DFT results

r2SCAN meta-GGA run on alpha-quartz SiO2 (space group P3221), Mg on Si's site next to interstitial H, charge -1, atom: Mg with 4 O at 1.84 to 2.07 Å, part of the defect finished: Mg Bader charge q (ground state) = 1.67 e
r2SCAN meta-GGA run on one extra Mg atom in organosilicate glass (SiCOH) with a 1:1 methyl:Si ratio, q = +2, ensemble mean over amorphous models, lowest-energy site in each (remark: the glass is a bond-switching model) finished: Bader charge of Mg = 1.78 e, total magnetization = 0 μB
r2SCAN meta-GGA run on InGaZnO4 (space group No. 10), Mg_Zn-O_i, Ga and Zn ordered in rows, charge +2, atom: Mg with 6 O at 1.92 to 2.39 Å, part of the defect finished: Mg Bader charge q (ground state) = 1.67 e
r2SCAN meta-GGA run on monoclinic HfO2, Mg_Hf-Sn_Hf, charge 0, atom: Mg with 7 O at 2.03 to 2.31 Å, part of the defect finished: Mg Bader charge q (ground state) = 1.71 e
r2SCAN meta-GGA run on GaN (space group No. 216), Mg_Ga at the ISF on the (111) plane, net charge -1 e finished: Bader charge of Mg at the site nearest the fault plane = 1.70 e, d_min(Mg–X) at the site nearest the fault plane, X = any neighboring atom = 2.033 Å, net atomic charge of Mg from Bader analysis, far from the fault = 1.69 e, shortest interatomic distance to Mg at a site far from the fault = 2.031 Å
r²SCAN on r²SCAN+rVV10 geometries run on clean MgO(100) surface, surface Mg atom (bonded to 5 O, and to O of the adsorbate; 0.1 Å above the adsorbate-free surface's top heavy atom; one of 2 alike) beside reacted HCOOH (split into CHO2 (on Mg) and H (on O)), coverage 0.71 × 10¹⁴ cm⁻² (remark: other products may be lower) finished: ground-state QTAIM charge of Mg = 1.69 e, Bader charge on Mg in the core-hole state, including the charge of the hole = 2.29 e, max–min spread in initial-state Mg 2p3/2 chemical shifts among like atoms = 0.09 eV
r²SCAN+rVV10 run on isolated magnesium atom on a free-standing hexagonal BN monolayer with a single nitrogen vacancy, binding site reached from above the sheet finished: Bader charge of Mg = 0.58 e, site-projected moment of Mg (Hirshfeld scheme) = 0.63 μB, total magnetization = 1 μB, distance of closest approach between Mg and B atoms = 2.42 Å
r2SCAN meta-GGA run on amorphous Al2SiO5 with one added Mg atom, q = +2, ensemble mean over amorphous models, lowest-energy site in each (remark: a learned potential made the glass) finished: Bader charge of Mg = 1.79 e, total magnetization = 0 μB
r2SCAN meta-GGA run on extra Mg atom in porous OSG (SiCOH) with CH3:Si = 2:3, charge state +2, averaged over cells (remark: the glass is a bond-switching model) finished: Bader atomic charge of Mg at the TS of the hop = 1.78 e, total magnetic moment at the transition state of migration = 0 μB, Mg nearest-neighbor distance at the top of the migration barrier = 1.97 Å, elastic strain energy of the glass network at the migration transition state = 1.98 eV
r2SCAN meta-GGA run on CoSi2 (space group No. 225), Mg_Co finished: Bader charge on Mg = 1.52 e, local magnetic moment on Mg = 0.0 μB, relaxation volume = 15.0 Å3, shortest magnesium-silicon distance = 2.56 Å
r2SCAN meta-GGA run on Ru (space group No. 194), substitutional Mg solute on the Ru site at a coherent (10-12) twin boundary finished: Mg Bader charge, tighter site in the fault plane = 1.58 e, Mg nearest-neighbor distance, tighter site in the fault plane = 2.564 Å, net atomic charge of Mg from Bader analysis, far from the fault = 1.60 e, shortest interatomic distance to Mg at a site far from the fault = 2.687 Å, relaxation volume Ω_rel in the bulk-like region distant from the fault = 2.3 Å3
r2SCAN meta-GGA run on amorphous SiO2 with one OH group to six Si, containing one interstitial Mg atom, q = +2, ensemble mean over amorphous models, lowest-energy site in each (remark: the glass is a bond-switching model) finished: Bader charge of Mg = 1.79 e, total magnetization = 0 μB